Calculated properties

compound	symmetry	method	calculated E_gap [eV]	experiment
SrMg3SiN4	Cm	HSE06	3.07	SrMg3SiN4 (I41/a): band gap 3.9 eV
orthorhombic Pt3La4Te	Cmcm, orthorhombic	HSE06	0.00	-
tetragonal HgNa2SiTe4	I-4, tetragonal	DD-RSH-CAM with spin-orbit coupling	2.46	-
orthorhombic GdCa3Te4	Pmmm, orthorhombic	HSE06	0.00	-